First-principles data

tetragonal Ba4Bi2S (space group I4/mmm), at 1.5 GPa by SG4 => hole effective mass m_h* harmonically averaged over directions 0.408 m_e
Ne (space group Im-3m) by HSE06+D3 => crystal density 1.774 g/cm^3; vs expt.: Ne (fcc, Fm-3m): density 1.444 g/cm³
hexagonal Kr (krypton) (space group P6_3/mmc) by HSE06+D3 => average electron effective mass 0.53 m_e; vs expt.: Kr (solid, Fm-3m): electron mass 0.5 m_e (from Wannier series of methyl iodide impurity, impurity absorption spectra)
tetragonal TiNi2Pt (space group P4/mmm), +3% biaxial strain in the (001) plane, other dimensions held by PET-MAD-S 1.6 (machine-learned potential) => energy relative to the unstrained structure 32.32 meV/atom, avg. in-plane stress (+ = tension) 12.70 GPa
tetragonal CdTiN2 (space group I-42d), on the lattice of ZnTiN2 by PBEsol => Hill-averaged shear modulus G_H 23.17 GPa, E_Hill 67.63 GPa, elastic stiffness c11 296.6 GPa, elastic stiffness c12 266.1 GPa, elastic stiffness c13 266.9 GPa
cubic In4Sn4Bi3Sb (space group P-43m), at 2 GPa by HSE06 => calculated band gap 0.00 eV
orthorhombic Pt3Fe3Cu2 (space group Cmmm) by r²SCAN => crystal density 13.67 g/cm^3, average nearest-neighbor distance 2.598 Å, unit cell dimension a 7.153 Å, unit-cell edge length b 7.859 Å, unit-cell edge length c 3.803 Å, average distance from the Pt site to its 12 nearest neighbors 2.676 Å
TiPt2S2Se4 (space group P-3m1) by GFN1-xTB (tight binding) (remark: doubtful: it relaxed to a cell whose proportions differ from the given one's by over 8%) => density of states within about 0.2 eV of the Fermi energy 1.197 states/eV per atom